Simulation summary

We ran HSE06 hybrid DFT on HfAu2In [P4/mmm] and found that its density of states within about 0.2 eV of the Fermi level is 0.501 states/eV per atom, its mean Fermi velocity is 6.179 10⁵ m/s, its shear modulus (Hill average) is 12.04 GPa, its Young's modulus (Hill average) is 34.76 GPa, its elastic constant C11 is 110.4 GPa and its elastic constant C12 is 93.09 GPa.

When MoSi3C4 [#8] is calculated with HSE06 hybrid DFT, the density of states within about 0.2 eV of the Fermi level is 0.107 states/eV per atom.